r²SCAN predicts that VGa (P4/mmm, No. 123) has an average interband ε₂ between 800 and 2500 nm of 12.
r²SCAN gives Rb2HfF6 (P-3m1) a G-modulus of 14.9 GPa, a modulus of elasticity in tension of 38.0 GPa, a Poisson's ratio of 0.28, a ρ of 4.99 g cm⁻³, a bulk modulus of 28.0 GPa and a universal anisotropy of 0.14.